Within DFT-PBEsol, Hf2ZrTiO8 in Pm, #6 (-1.6% uniaxial strain parallel to [010]) is found to have a d_max from Ti to its first coordination shell of 2.262 Å and an average lateral strain of 0.414 %.
TiWSi4 in Amm2, #38 (+1% uniaxial strain parallel to [100]) was studied in DFT-PBEsol, where its d_max from Ti to its first coordination shell equals 2.676 Å and its average lateral strain equals -0.346 %.